Computed values

Ni4CrSe8 (F-43m) / DFT-PBEsol (remark: not the ground state) / volumetric mass density 6.292 g cm⁻³ / mean NN distance 2.326 Å / lattice parameter a 9.898 Å / average Cr-site bond length (4 nearest neighbors) 2.311 Å
orthorhombic scandium gallium aluminum phosphide ScGa2Al4P7 (Imm2, no. 44) / DFT-r2SCAN / volumetric mass density 2.850 g cm⁻³ / mean NN distance 2.384 Å / lattice parameter a 3.893 Å / lattice constant b 3.894 Å / lattice parameter c 39.13 Å / average Sc-site bond length (4 nearest neighbors) 2.544 Å